DFT-r2SCAN predicts that a neutral Ti vacancy in O3-NaTiO2 [R-3m] (28-atom cell) has an electronic density of states near the Fermi level (within about 0.4 eV) of 0.209 states/eV per atom, a spin polarisation near the Fermi level of 79.39 % and a largest local magnetic moment (spin contribution) of 0.459 μ_B.
DFT (LDA) predicts that the (11-20) surface of AlB2-type ZrB2 [P6/mmm] (6.3 Å film) has a workfunction of 4.3 eV. In the lab, ZrB2 (P6/mmm) shows a work function of 3.74 eV (298 K).
PET-OMAD-S (machine-learned potential) predicts that the (11-20) face of rhombohedral Sb [R-3m] (8.8 Å slab) has a surface energy per unit area of 0.4 J/m^2.
DFT-PBEsol predicts that HfSnO4 [P21/m] has a formation energy of -2.7 eV per atom.